Compound & Space group & Case & Method & Result & measured \\
\hline
rhombohedral Si$_2$CGe & R3m, #160 & - & DFT (PBE) & lattice constant a 3.557 Å; lattice constant c 17.74 Å; density 3.609 g/cm³; mean distance to the nearest neighbour 2.057 Å; mean distance from Ge to its 3 nearest neighbours 2.148 Å & - \\
skutterudite LaRu$_4$P$_{12}$ & - & Co dopant on a Ru site, 1 in every 8 substituted & DFT (r2SCAN) & lattice constant a 8.048 Å; mean distance from the doped site to its 6 nearest neighbours 2.298 Å; change in volume per atom -1.142 % & - \\
W2MoSi6 & C222 & - & DFT (PBE) & lattice constant a 4.612 Å; lattice constant b 7.998 Å; lattice constant c 6.633 Å; density 8.580 g/cm³; mean distance to the nearest neighbour 2.572 Å; shortest distance between two atoms 2.566 Å & - \\
Cd3SSeTe & P1 & - & DFT (PBE) & lattice constant a 4.416 Å; lattice constant b 7.664 Å; lattice constant c 11.72 Å & - \\
trigonal ordered Hf$_{1.5}$Zr$_{0.5}$NbN$_3$ & P3m1, #156 & O dopant on a N site (site 2 of 6), 1 in every 18 substituted & DFT (PBE) & lattice constant a 3.196 Å; lattice constant c 15.57 Å; mean distance from the doped site to its 6 nearest neighbours 2.350 Å; change in volume per atom 0.296 % & - \\
monoclinic ordered SnGe$_{1.5}$Si$_{0.5}$N$_4$ & Cm, #8 & Sb dopant on a Ge site (6-fold site), 1 in every 6 substituted & DFT (PBEsol) & lattice constant a 10.33 Å; lattice constant b 6.020 Å; lattice constant c 6.066 Å; mean distance from the doped site to its 6 nearest neighbours 2.098 Å; change in volume per atom 3.707 % & - \\
trigonal indium gallium arsenide InGa$_2$As$_3$ & P3m1, #156 & - & DFT (PBEsol) & lattice constant a 4.114 Å; lattice constant c 10.11 Å; density 5.368 g/cm³; mean distance to the nearest neighbour 2.488 Å; shortest distance between two atoms 2.457 Å & - \\
SnGe3 & P3m1 & Ga substituting for Ge (site 3 of 9), 1 in 27 & DFT (PBEsol) & lattice constant a 4.144 Å; lattice constant c 20.68 Å; mean distance from the doped site to its 4 nearest neighbours 2.483 Å; change in volume per atom -0.165 % & - \\
Ga7AlN8 & Cm & C substituting for N (site 2 of 8), 12.5% C & DFT (PBEsol) & lattice constant a 21.62 Å; lattice constant b 3.156 Å; lattice constant c 5.525 Å; mean distance from the doped site to its 4 nearest neighbours 1.983 Å; change in volume per atom 1.262 % & - \\
trigonal scandium indium gallium oxide ScInGa$_2$O$_6$ & P$\bar{3}$m1, #164 & Zn dopant on a Ga site, 1 in every 6 substituted & DFT (PBEsol) & lattice constant a 3.325 Å; lattice constant c 11.84 Å; mean distance from the doped site to its 5 nearest neighbours 1.981 Å; change in volume per atom 0.473 % & - \\
trigonal calcium silver gallium antimonide CaAgGaSb$_2$ & P3m1, #156 & - & DFT (PBEsol) & lattice constant a 4.527 Å; lattice constant c 7.358 Å & - \\
trigonal Hg$_3$STe$_2$ & P3m1, #156 & - & DFT (r2SCAN) & lattice constant a 4.507 Å; lattice constant c 11.03 Å & - \\
Mg2ZnO3 & C2/m & - & DFT (PBEsol) & lattice constant a 9.930 Å; lattice constant b 2.994 Å; lattice constant c 8.459 Å & - \\
beta-molybdenum disilicide & P6$_2$22, #180 & B dopant on a Si site, 1 in every 18 substituted & DFT (PBEsol) & lattice constant a 4.566 Å; lattice constant c 6.486 Å; mean distance from the doped site to its 10 nearest neighbours 2.538 Å; change in volume per atom -1.571 % & - \\
CuAl2-type diiron boride & - & - & DFT (r2SCAN) & lattice constant a 5.093 Å; lattice constant c 4.232 Å & a = 5.109, c = 4.249 Å \\
tetragonal Ga$_2$S$_2$Te & I4$_1$md, #109 & As dopant on a Te site, 12.5% As doping & DFT (r2SCAN) & lattice constant a 7.110 Å; lattice constant c 10.26 Å; mean distance from the doped site to its 2 nearest neighbours 2.434 Å; change in volume per atom -0.546 % & - \\
CsRbCl2 & P4/mmm & I substituting for Cl (next to 4 Cs and 2 Rb), 1 in 16 & DFT (PBEsol) & lattice constant a 4.811 Å; lattice constant c 6.765 Å; mean distance from the doped site to its 6 nearest neighbours 3.550 Å; change in volume per atom 2.670 % & - \\
orthorhombic ordered In$_{0.5}$Al$_{0.5}$As$_{0.5}$Sb$_{0.5}$ & Pmm2, #25 & Hg dopant on an In site, 1 in every 8 substituted & DFT (PBE) & lattice constant a 4.271 Å; lattice constant b 4.408 Å; lattice constant c 6.284 Å; mean distance from the doped site to its 4 nearest neighbours 2.753 Å; change in volume per atom -0.270 % & - \\
tetragonal europium manganese cobalt arsenide EuMnCoAs$_2$ & I$\bar{4}$m2, #119 & - & DFT (PBEsol) & lattice constant a 3.930 Å; lattice constant c 10.53 Å & - \\
tetragonal intermetallic Zr$_2$PtZn & P4mm, #99 & - & DFT (PBEsol) & lattice constant a 3.348 Å; lattice constant c 6.463 Å & - \\
trigonal ordered CuIn$_{0.75}$Ga$_{0.25}$O$_2$ & P$\bar{3}$m1, #164 & - & DFT (PBEsol) & lattice constant a 3.225 Å; lattice constant c 23.10 Å & - \\
triclinic ordered W$_{0.25}$Mo$_{0.75}$Se$_{1.75}$Te$_{0.25}$ & P1, #1 & As dopant on a Se site (site 1 of 7), 1 in every 14 substituted & PBE+D3(BJ) & lattice constant a 3.315 Å; lattice constant b 5.738 Å; lattice constant c 13.12 Å; mean distance from the doped site to its 3 nearest neighbours 2.531 Å; change in volume per atom -1.093 % & - \\
CsRb4Ca2As3 & I4/mmm & - & DFT (PBE) & lattice constant a 5.454 Å; lattice constant c 25.48 Å; density 3.416 g/cm³; mean distance to the nearest neighbour 3.429 Å; shortest distance between two atoms 3.062 Å & - \\
orthorhombic lead(IV) sulfide & Ibam, #72 & Sb dopant on a Pb site, +1% (100) epitaxial strain, dopant fraction 1/8 & DFT (PBEsol) & lattice constant a 5.983 Å; lattice constant b 6.131 Å; lattice constant c 7.536 Å; mean distance from the doped site to its 8 nearest neighbours 2.958 Å; change in volume per atom -0.192 % & - \\